Calculated properties

monoclinic molybdenum pentafluoride (MoF5) (C2/c), neutral Ar_i defect, 36-atom supercell by LDA => cell spin magnetic moment 6 Bohr magnetons, maximum site-projected spin moment 1.403 Bohr magnetons
hcp ruthenium, neutral Vac_Ru defect, relative to the pure elements, supercell of 36 atoms by SevenNet-l3i5 (machine-learned potential) => formation energy 1.61 eV
monoclinic BiFe2Sb3F16 (Cm) by r2SCAN => cell volume per atom 14.7 Å³/atom
hexagonal titanium diboride, Al_Ti defect, substitution level 1/8 by r2SCAN => electronic density of states near the Fermi level (within about 0.4 eV) 0.128 states/eV per atom